First-principles data

Zr3TaC4 (space group Pm-3m); LDA; average DOS within approximately ±0.2 eV of the Fermi level 0.216 states/eV per atom
CdZnTe2 (space group R3m), +2% uniaxial strain along [11-20]; MACE-MPA-0 (machine-learned potential); volume per atom 33.5 Å^3/atom
Rb2Co3S4 (space group Fmmm); PBEsol; highest spin moment of any atom 0.923 μ_B
Ca2MgH4P2O10 (space group P-1), +2% biaxial strain parallel to (001); PBEsol; theoretical E_g (direct) 5.505 eV
SnSiO4 (space group Cmmm), -0.8% uniaxial strain along [100]; PBEsol; longest Si–neighbour distance in the first coordination sphere 1.871 Å; mean transverse strain ε_trans 0.178 %
HfZrO4 (space group P-4m2), +3% [110] uniaxial strain, lateral dimensions fixed; PBE; electron band mass 0.84 m₀
WMo2ReS8 (space group P3m1); PBE; average DOS within approximately ±0.4 eV of the Fermi level 0.255 states/eV per atom; spin polarization around the Fermi energy 8.41 %; highest spin moment of any atom 0.188 μ_B
Cr2WMoN4 (space group Pmm2), +1.5% biaxial strain parallel to (001); WC; average DOS within approximately ±0.2 eV of the Fermi level 0.611 states/eV per atom; spin polarization around the Fermi energy 14.39 %; highest spin moment of any atom 1.168 μ_B
TiCoGe (space group P-62m), +1.5% biaxial strain in the (0001) plane; MACE-MPA-0 (machine-learned potential); volume per atom 13.9 Å^3/atom
SnGe4STe4 (space group R3m); revTPSS; theoretical VBM–CBM gap 0.56 eV
TiO2 (space group P3221); GFN1-xTB (tight binding) (remark: doubtful); harmonic mean of the directional hole effective masses 2.618 m₀; vs lab value: TiO2 (anatase, I41/amd): hole mass 0.8 m_e (298 K)
SiTi (space group Fm-3m), -1.5% biaxial strain parallel to (001), zero out-of-plane strain; PBEsol; lowest zone-center optical phonon frequency (negative if imaginary) 408.3 cm^-1